Calculated properties

[PBEsol ΔSCF on r2SCAN+rVV10 geometries] bare (10-10) face of AlN, surface Al atom (bonded to H and 3 N; 0.1 Å below the adsorbate-free surface's top heavy atom) beside intact adsorbed SiH2I2, coverage 1.08 × 10¹⁴ cm⁻² (remark: its lab check passed, but had no case like this; at best metastable, as a reacted form is lower): Al 2p3/2 binding energy shift relative to the substrate peak = 0.93 eV
[r2SCAN ΔSCF on r2SCAN+rVV10 geometries] Al₂O₃(0001) (α phase, clean surface), surface Al atom (bonded to 3 O, and to Cl of the adsorbate; 0.5 Å above the adsorbate-free surface's top heavy atom) beside the adsorbed product of the step BCl3 → BCl2* + Cl*, coverage 0.73 × 10¹⁴ cm⁻² (remark: its lab check passed, but had no case like this; the product may have lower forms): Al 2p3/2 binding energy shift relative to the substrate peak = -0.60 eV, ΔBE_initial(Al 2p3/2) vs. substrate peak = -0.91 eV, Al 2p3/2 final-state shift vs. the substrate line = 0.31 eV